Si0.5Ge0.5(100)-(2×1) with one H on each dimer atom, then O added at 19.6 per nm², recoil ejection of H from the surface, 1.22 nm² slab at 0 K, H launched along the outward normal from 0.63 Å below the top atom, 1 bond to substrate O; r²SCAN; pre-kick H-O surface-attachment bond length 0.96 Å; q_Bader of the kicked H (before the kick) 0.65 e; average QTAIM charge of the O atoms directly bonded to it before the impulse -1.45 e